Simulation summary

crystal  space group  functional  energy of formation [eV per atom]
CaCu₂SiTeSe₃  Cm, monoclinic  DFT-r2SCAN  -0.7
hafnium nitride (Hf₂N)  P4₂/mnm, tetragonal  DFT-r2SCAN  -1.3